Q: What does a mean-field microkinetic model on RPBE//rev-vdW-DF2 (worse than guessing on published processes) give for thermal ALD of Ru on Ru(10-15) from Ru(C6H6)(chd), then H2O (doses: 10 Pa for 2 s then 100 Pa for 10 s, with 5 s purges, chd: 1,3-cyclohexadiene) (remark: this model missed its lab check; every site acts as a step edge in the model; the precursor already loosens a ligand as it lands; the model has no sink for the precursor's carbon, so any that stays limits growth; no growth of Ru; that may be false, as this functional puts deposition too far uphill)?
A: The net Ru growth per cycle (100 °C) is 0.00 atoms/nm².

Q: What does a mean-field microkinetic model on r2SCAN+rVV10//rev-vdW-DF2 (worse than guessing on published processes) give for thermal atomic layer deposition of RuSi from sequential pulses of Ru(CO)5 and then SiH3CH3 on the Ru/Si-terminated (110) surface of CsCl-type RuSi (doses: 10 Pa for 2 s then 100 Pa for 10 s, with 5 s purges) (remark: this model missed its lab check; growth from the precursor alone may be false; the model has no sink for the precursor's carbon, so any that stays limits growth; saturation is unsure, as dense layers rebuild the surface; unlimited, CVD-like growth from an endless supply of gas, off the film's composition, with solid C favoured; not yet steady)?
A: The net Ru growth per cycle (100 °C) is 0.25 atoms/nm² and the net Si growth per cycle (100 °C) is 0.00 atoms/nm².